Crystal  Case  Functional  Remark  Result
aqueous deprotonation step [WO2(HPO4)(OH)(H2O)2]⁻ → [WO2(HPO4)(OH)2(H2O)]²⁻ + H⁺  ligand, in any protonation state: phosphate  r2SCAN-D4/SMD//B3LYP-D4 with 12 explicit outer waters  the same calculation in ωB97M-V/SMD missed its lab check; the method's mean absolute error on like measurements is 2.6 log units  pK_a at 25 °C 3.8
gaseous Zr(NMe2)4  name: tetrakis(dimethylamido)zirconium (TDMAZ)  PBE0-D3(BJ)//ωB97X-D3(BJ)  not checked against measurements; the ion is at best metastable  EA (adiabatic) -0.37 eV; anion vertical electron detachment energy (VEDE) 0.25 eV